Calculated properties

intermetallic SrRu2IrGa4 (R-3m) by r²SCAN → volume-normalized absorption cross section of a small nanosphere in water (400–700 nm) 18 μm²/μm³, volume-normalized absorption cross section of a small nanosphere in water (700–1350 nm) 5.9 μm²/μm³
intermetallic NbFeCoIr (Pmmm) by r²SCAN → volume-normalized absorption cross section of a small nanosphere in water (400–700 nm) 7.0 μm²/μm³, volume-normalized absorption cross section of a small nanosphere in water (700–1350 nm) 2.4 μm²/μm³
ordered Ba1.5Sr1.5Ag2 (Amm2) by r²SCAN → volume-normalized absorption cross section of a small nanosphere in water (400–700 nm) 40 μm²/μm³, volume-normalized absorption cross section of a small nanosphere in water (700–1350 nm) 6.7 μm²/μm³
HfCuSi2 (P4/nmm) by r²SCAN → volume-normalized absorption cross section of a small nanosphere in water (400–700 nm) 13 μm²/μm³, volume-normalized absorption cross section of a small nanosphere in water (700–1350 nm) 4.8 μm²/μm³
Bi2CSc2Zr2 (I4/mmm) by r²SCAN → volume-normalized absorption cross section of a small nanosphere in water (400–700 nm) 15 μm²/μm³, volume-normalized absorption cross section of a small nanosphere in water (700–1350 nm) 8.3 μm²/μm³
Mn2CoB2 (P4/mbm) by r²SCAN → volume-normalized absorption cross section of a small nanosphere in water (400–700 nm) 13 μm²/μm³, volume-normalized absorption cross section of a small nanosphere in water (700–1350 nm) 5.0 μm²/μm³
intermetallic Zn3Ga2 (R-3m) by r²SCAN → volume-normalized absorption cross section of a small nanosphere in water (400–700 nm) 2.8 μm²/μm³, volume-normalized absorption cross section of a small nanosphere in water (700–1350 nm) 0.77 μm²/μm³
lithium zinc silicide (Li2ZnSi) (P63/mmc) by r²SCAN → volume-normalized absorption cross section of a small nanosphere in water (400–700 nm) 5.0 μm²/μm³, volume-normalized absorption cross section of a small nanosphere in water (700–1350 nm) 1.8 μm²/μm³
yttrium ruthenium selenide (Y4RuSe3) (Cmmm) by r²SCAN → volume-normalized absorption cross section of a small nanosphere in water (400–700 nm) 13 μm²/μm³, volume-normalized absorption cross section of a small nanosphere in water (700–1350 nm) 9.5 μm²/μm³
Zr2Ru5SnSi2 (P4/mbm) by r²SCAN → volume-normalized absorption cross section of a small nanosphere in water (400–700 nm) 8.4 μm²/μm³, volume-normalized absorption cross section of a small nanosphere in water (700–1350 nm) 2.7 μm²/μm³
intermetallic TiRhZn6 (P-6m2) by r²SCAN → volume-normalized absorption cross section of a small nanosphere in water (400–700 nm) 9.8 μm²/μm³, volume-normalized absorption cross section of a small nanosphere in water (700–1350 nm) 4.8 μm²/μm³
titanium cobalt rhodium silicide (TiCoRhSi) (F-43m) by r²SCAN → volume-normalized absorption cross section of a small nanosphere in water (400–700 nm) 5.7 μm²/μm³, volume-normalized absorption cross section of a small nanosphere in water (700–1350 nm) 2.4 μm²/μm³
pyrite-type O2Rh by r²SCAN → volume-normalized absorption cross section of a small nanosphere in water (400–700 nm) 11 μm²/μm³, volume-normalized absorption cross section of a small nanosphere in water (700–1350 nm) 9.9 μm²/μm³
Hf3CuZn12 (P4/mmm) by r²SCAN → volume-normalized absorption cross section of a small nanosphere in water (400–700 nm) 17 μm²/μm³, volume-normalized absorption cross section of a small nanosphere in water (700–1350 nm) 4.7 μm²/μm³
intermetallic Au2ZnAl (C2/m) by r²SCAN → volume-normalized absorption cross section of a small nanosphere in water (400–700 nm) 9.9 μm²/μm³, volume-normalized absorption cross section of a small nanosphere in water (700–1350 nm) 3.1 μm²/μm³
nickel iridium germanide (Ni3IrGe2) (Pmc21) by r²SCAN → volume-normalized absorption cross section of a small nanosphere in water (400–700 nm) 15 μm²/μm³, volume-normalized absorption cross section of a small nanosphere in water (700–1350 nm) 4.5 μm²/μm³
platinum gallium silicide (Pt6GaSi) (I-42m) by r²SCAN → volume-normalized absorption cross section of a small nanosphere in water (400–700 nm) 12 μm²/μm³, volume-normalized absorption cross section of a small nanosphere in water (700–1350 nm) 3.6 μm²/μm³
intermetallic ErTl (Pm-3m) by r²SCAN → volume-normalized absorption cross section of a small nanosphere in water (400–700 nm) 15 μm²/μm³, volume-normalized absorption cross section of a small nanosphere in water (700–1350 nm) 4.3 μm²/μm³
intermetallic SrAg2Au3 (Cmcm) by r²SCAN → volume-normalized absorption cross section of a small nanosphere in water (400–700 nm) 28 μm²/μm³, volume-normalized absorption cross section of a small nanosphere in water (700–1350 nm) 4.4 μm²/μm³
calcium rhodium arsenide (Ca3Rh2As3) (Cmcm) by r²SCAN → volume-normalized absorption cross section of a small nanosphere in water (400–700 nm) 22 μm²/μm³, volume-normalized absorption cross section of a small nanosphere in water (700–1350 nm) 7.6 μm²/μm³
HfTi3N4 (Cmmm) by r²SCAN → volume-normalized absorption cross section of a small nanosphere in water (400–700 nm) 49 μm²/μm³, volume-normalized absorption cross section of a small nanosphere in water (700–1350 nm) 1.6 μm²/μm³
intermetallic PdCuAu5 (Cmmm) by r²SCAN → volume-normalized absorption cross section of a small nanosphere in water (400–700 nm) 25 μm²/μm³, volume-normalized absorption cross section of a small nanosphere in water (700–1350 nm) 4.9 μm²/μm³
copper gold germanide (Cu5AuGe) (Cmmm) by r²SCAN → volume-normalized absorption cross section of a small nanosphere in water (400–700 nm) 23 μm²/μm³, volume-normalized absorption cross section of a small nanosphere in water (700–1350 nm) 3.4 μm²/μm³
ordered Co3Ge0.5Si0.5 (P4/mmm) by r²SCAN → volume-normalized absorption cross section of a small nanosphere in water (400–700 nm) 16 μm²/μm³, volume-normalized absorption cross section of a small nanosphere in water (700–1350 nm) 7.3 μm²/μm³